First-principles data

With transition-state theory on HSE06-D3(BJ)//r2SCAN+rVV10, we obtain for H2 adsorbed on a full inhibitor layer of (dimethylamino)trimethylsilane (bound by SiMe3(NMe2) + H* → SiC3H9* + C2H7N; 2.8 per nm²) on a-SiO2 with an OH site density of 4.1 sites/nm² (A = 1.45 nm², P = 10 Pa) (remark: r2SCAN+rVV10 missed its lab check on layers' densities and losses; one patch of a glass that a learned potential made; the slab has a lower form) a lg θ_eq for molecular adsorption at 250 °C, with no reactions considered of -6.4.